Li4Ti3Nb2V3O16 in Cm / r²SCAN / bulk elastic modulus 139 GPa
C15b HfNi₅ / r²SCAN / bulk elastic modulus 205 GPa